Computed values

With HSE06, we obtain for triclinic Mg4Ga3InZn8 (P-1, triclinic) an average DOS within approximately ±0.4 eV of the Fermi level of 0.296 states/eV per atom and an E_mix (ref. Zn2GaMg and Zn2InMg, both C2/m) of 5.486 meV/atom.

With HSE06, we obtain for hexagonal Co6FeP4 (P-6m2, hexagonal) (remark: not the ground state) an average DOS within approximately ±0.4 eV of the Fermi level of 0.189 states/eV per atom, an electron spin polarization in an energy window around EF of 21.92 % and a maximum local spin moment of 3.249 μB.

Calculations on Ga_{Cr}^0 in orthorhombic GaCrMgS4 (Imma, orthorhombic) (28-atom cell) with PBEsol yield a total spin magnetic moment of the cell of 9 μB and a maximum local spin moment of 2.718 μB.

With HSE06, we obtain for rhombohedral WV6O12(10-11) surface (R-3, rhombohedral) (11.2 Å film) a maximum local spin moment of 1.696 μB.

With HSE06, we obtain for a (110) slab of MoWNbTa (about 9 Å thick, with Co for the outermost Mo) a WF of 4.39 eV.

Calculations on monoclinic Th2NAsO (P2/m, monoclinic) with SevenNet-l3i5 (machine-learned potential) yield an E_f of -2.31 eV/atom.

With PBEsol, we obtain for Re_{W} in monoclinic calcium tungstate (C2/c, monoclinic) (1 in 4) a substitution energy E_sub of 3.15 eV.

Calculations on a neutral Zr vacancy in HfZrCu6 (Pmm2) (32-atom cell) with r2SCAN yield an average outward displacement of the defect's nearest neighbors of -0.143 Å and a maximum atomic displacement in the host lattice of 0.243 Å.

With r2SCAN, we obtain for tetragonal Cu9Ag(110) surface (P4/mmm, tetragonal) (5.5 Å film) a WF of 4.62 eV.

With PBEsol, we obtain for monoclinic In2Au3Pd(100) surface (C2/m, monoclinic) (5.9 Å film) an average DOS within approximately ±0.2 eV of the Fermi level of 0.299 states/eV per atom.

With v2-sregTM, we obtain for a (11-20) slab of CuPtNb (about 9 Å thick) a WF of 4.78 eV.

Calculations on B_{i}^0 in cubic Sn7Fe3 (Im-3m, cubic) (40-atom cell) with r2SCAN yield a maximum atomic displacement in the host lattice of 0.487 Å.